Crystal & Space group & System & Method & Result \\
\hline
BaSr$_3$In$_4$P$_4$ & I4mm & - & PBEsol & longitudinal speed of sound in a polycrystal 3.831 km/s; transverse speed of sound in a polycrystal 2.225 km/s; elastic Debye temperature 239.9 K \\
(110)-oriented BaPdS$_2$ surface & Cmcm & 17.0 Å film & PBEsol & computed band gap 0.31 eV \\
TiNb$_2$SiGe$_5$ & C2 & - & PBEsol & longitudinal speed of sound in a polycrystal 6.489 km/s; transverse speed of sound in a polycrystal 4.013 km/s; elastic Debye temperature 528.9 K \\
Ti3Sn2N5 & C2/m & (100) surface, 20.0 Å film & BEEF-vdW & density of states within about 0.2 eV of the Fermi level 0.265 states/eV per atom \\
(11$\bar{2}$0)-oriented wurtzite InBi surface & - & 4.7 Å film & PBEsol & surface energy 0.27 J/m² \\
(010)-oriented Na$_5$InO$_4$ surface & Pmmn & 11.4 Å film & HSE06 & mean distance to the nearest neighbour 2.157 Å; distance between the film's outermost nuclei 10.86 Å; shortest distance between two atoms 2.032 Å \\
PtZn$_3$ & Pmmn & substitutional Au on the Pt site (Au$_{Pt}$), 1 in 8 & PET-OMat-S (machine-learned potential) & substitution energy 0.86 eV \\
(110)-oriented Mg$_4$Ag$_5$Bi surface & P4/mmm & 9.5 Å film & HLE17 & work function 4.36 eV \\